| formula | space group | case | theory | remark | electron effective mass m* [m0] | observed |
|---|---|---|---|---|---|---|
| hafnium germanate | R-3m | - | DFT (PBEsol) | - | 0.37 | - |
| LaHfNO2 | Pmma | at a pressure of 3 GPa | DFT (PBEsol) | - | 0.50 | - |
| GaScAl2O6 | R3 | (11-20) in-plane biaxial strain of +0.8% | DFT (PBE) | - | 0.43 | - |
| Al2SeS | P-6m2 | - | r²SCAN+D4 | doubtful | 0.76 | - |
| Ta3VO10 | Pm | +1.6% biaxial strain in the (001) plane, other dimensions held | DFT (PBE) | doubtful | 3.10 | - |
| Mg3Y2As4 | P-43m | +1.5% biaxial strain in (001), no Poisson relaxation | mBJ | - | 0.53 | - |
| 14H-silicon carbide | - | (0001) in-plane biaxial strain of -2.4% | GFN1-xTB (tight binding) | - | 0.63 | unstrained SiC (α, P63mc): electron mass = 0.6 m_e (averaged effective mass) |
| β-quartz silica | - | - | PBEsol+D3(BJ) | - | 0.84 | SiO2 (amorphous): electron mass = 0.5 m_e (film, tunnelling effective mass, thermally grown thin oxide, Fowler-Nordheim tunnelling) |
| β-magnesium arsenide | P-3m1 | (10-10) in-plane biaxial strain of +2% | PBE+D3(BJ) | - | 0.23 | - |
| CaAl2HfO6 | P4/mmm | - | r2SCAN meta-GGA | - | 0.60 | - |
| NaLaPb2O6 | I-42m | at the lattice parameters of NaLaTi2O6 | mBJ | - | 0.35 | - |
| LAO | I4/mcm | - | PW91 | - | 0.56 | - |